| compound | symmetry | case | method | result |
|---|---|---|---|---|
| rhombohedral Ca5Sm2Rh | R-3m, No. 166 | - | DFT (r2SCAN) | mean interband contribution to Im ε between 800 and 2500 nm 22.6; mean absorption cross section per unit volume of a small sphere in water at wavelengths from 700 to 1350 nm 8.1 μm² per μm³; mean absorption cross section per unit volume of a small sphere in water at wavelengths from 400 to 700 nm 42.0 μm² per μm³ |
| LiHf3N4 | Pm-3m | compare: mixture | BEEF-vdW | energy of formation ΔEf at the BEEF-vdW level -1.508 eV atom⁻¹; Bayesian error estimate for the energy of formation (BEEF-vdW) 0.230 eV atom⁻¹; ensemble uncertainty of the reaction energy for formation from the competing phases 4 meV per atom; ensemble fraction with E < E(competing-phase mixture) 0.00 % |
| CoNi4Pd4 | I4/mmm | - | DFT (r2SCAN) | density 10.37 g cm⁻³; cohesive energy Ec 4.38 eV atom⁻¹; density of states at the Fermi level 0.847 per eV per atom |
| hexagonal Zr2GaC (20-21) | P63/mmc, No. 194 | - | DFT (r2SCAN) | surface energy γ 1.85 J/m^2 |
| La2Bi4O9 | C2 | - | r2SCANh | theoretical direct band gap 2.69 eV; theoretical band gap with SOC 2.51 eV; density 8.29 g cm⁻³; decomposition energy (negative if stable) 69 meV per atom |
| trigonal Pb4CuSe4Br | P3m1, No. 156 | - | HSEsol | net magnetization 0.00 μB per atom |
| tetragonal BaGeSb2 | I-42d, No. 122 | - | HSE06+D3 | density 5.87 g cm⁻³; decomposition energy (negative if stable) 173 meV per atom |
| rhombohedral Rb2Sn2O3 | R-3m, No. 166 | - | r2SCAN+rVV10 | theoretical electronic band gap 1.23 eV |
| monoclinic CoCrB2O6 (100) | C2/c, No. 15 | - | r2SCAN+U | surface energy γ 0.89 J/m^2 |
| Li4CrVO6 | C2 | - | r2SCAN+U | average volume per atom 8.2 Å3/atom |
| TiV2Pt | P42/mmc | - | DFT (r2SCAN) | density 9.95 g cm⁻³; decomposition energy (negative if stable) 16 meV per atom; cohesive energy Ec 5.49 eV atom⁻¹; density of states at the Fermi level 0.73 per eV per atom |
| hexagonal AlHf6N4 (10-11) | P63/mmc, No. 194 | - | DFT (r2SCAN) | surface energy γ 2.30 J/m^2 |
| rhombohedral V2Mo2O11 | R-3m, No. 166 | - | derived from perturbation theory for the dielectric response (r2SCAN) | Δn (in-plane) 0.000 |
| orthorhombic Si3As2Se8 | Pccm, No. 49 | - | rev-vdW-DF2 | ΔEf -0.21 eV atom⁻¹ |
| tetragonal LaZnSbO (101) | P4/nmm, No. 129 | - | r2SCAN+rVV10 | surface energy γ 0.86 J/m^2 |
| hexagonal Cs2KSb | P63/mmc, No. 194 | temperature: 600, bands: hse06, carriers: holes, doping: 19 | AMSET without the carriers' screening of phonons (r2SCAN's bands fitted to HSE06's, with spin-orbit coupling) | S (AMSET, p = 10¹⁹ cm⁻³, T = 600 K) 546 μV K⁻¹; AMSET power factor S²σ at optimal hole doping at 600 K 1.3 μW/(cm K²); peak thermoelectric power factor (PF) for holes along the most favorable axis calculated with AMSET at 600 K 2.4 μW/(cm K²); p-type power factor anisotropy at 600 K (AMSET, best-axis peak over worst-axis value at the same doping) 2.9; peak p-type ZT at 600 K with an assumed lattice thermal conductivity 0.08 |
| cubic Sc3HfTc2Al2 (100) | Pn-3m, No. 224 | - | DFT (r2SCAN) | surface energy γ 2.07 J/m^2 |
| rhombohedral Ba8Hf3Zr5O24 | R-3m, No. 166 | - | HSEsol | ΔEf -3.53 eV atom⁻¹ |
| GeTa8TeO25 | I-4 | - | a calculation of effective masses (r2SCAN on HSE06's structure, without spin-orbit coupling) | magnitude of the exchange splitting of the conduction band edge 0.00 eV; vertical energy gap from the conduction band edge to the next band up 0.93 eV; minimum VB1–VB2 splitting over states near the VBM 0.00 eV; lowest hole effective mass in any crystal direction 3.02 mₑ; mh* along the heaviest direction 6.03 mₑ; splitting between the spin-up and spin-down valence band maxima 0.00 eV |
| orthorhombic Zn5Ga20O2N22 (010) | Imm2, No. 44 | - | DFT (r2SCAN) | E_vac − E_VBM 4.65 eV |
| monoclinic PbAl2O4 | P21, No. 4 | - | DFT (r2SCAN) | ΔEf -2.69 eV atom⁻¹ |
| NiAs-type MgTe | P63/mmc, No. 194 | temperature: 300 | hybrid DFT (HSE06) | c-axis lattice thermal conductivity at 300 K from the Boltzmann transport equation with HSE06 3.28 W/m-K |
| rhombohedral K2Li2BaBi2 | R-3m, No. 166 | - | HSE06+D3 | theoretical electronic band gap 1.03 eV |
| tetragonal AgHg2AlTe4 | I-42m, No. 121 | temperature: 600, bands: hse06, carriers: electrons, doping: 19 | r2SCAN's bands fitted to HSE06's (with spin-orbit coupling) | band gap used in the calculation (HSE06 with spin-orbit coupling) 0.73 eV |